r2SCAN gives the C15 Al2Er(110) surface a surface energy γ of 1.48 J m⁻².
r2SCAN predicts that the Heusler SnNiRh2(110) surface has a surface energy γ of 1.57 J m⁻².
r2SCAN gives the Cu2Hf(103) surface (I4/mmm, No. 139) a surface energy γ of 2.03 J m⁻².
r2SCAN+U+rVV10 gives the Ni4LaSb3O12(001) surface (P1, No. 1) (remark: may be polar) a surface energy γ of 1.35 J m⁻².
r2SCAN predicts that the Nb3Te4(11-20) surface (P63/m, No. 176) has a surface energy γ of 0.61 J m⁻².
r2SCAN predicts that the CuNiLaSi2(103) surface (I-4m2, No. 119) (treated as non-magnetic) has a surface energy γ of 1.23 J m⁻².
r2SCAN predicts that the Pb3As2O8(11-20) surface (R-3m, No. 166) (remark: perhaps lowered by a distortion) has a surface energy γ of 0.32 J m⁻².
r2SCAN+rVV10 predicts that the Sillén-type BiBaO2Br(130) surface has a surface energy γ of 0.51 J m⁻².
r2SCAN predicts that the RhTaSi(001) surface (Pnma, No. 62) has a surface energy γ of 2.81 J m⁻².
r2SCAN+rVV10 predicts that the In2Te3(01-12) surface (P-3m1, No. 164) (remark: perhaps lowered by a distortion) has a surface energy γ of 0.28 J m⁻².
r2SCAN+rVV10 gives the CuBaBr3(001) surface (Pnma, No. 62) a surface energy γ of 0.19 J m⁻².
r2SCAN predicts that the NiTmSi2(111) surface (Cmcm, No. 63) (treated as non-magnetic) has a surface energy γ of 1.61 J m⁻².